{"compound": "Ti2Fe2CoRhAl2", "space_group": "P-4m2, No. 115", "method": "DFT (r2SCAN)", "mean Bader basin volume (Ti) [Å³]": 8.9, "mean Bader basin volume (Fe) [Å³]": 15.8, "mean Bader basin volume (Co) [Å³]": 17.4, "mean Bader basin volume (Rh) [Å³]": 21.4, "mean Bader basin volume (Al) [Å³]": 5.9}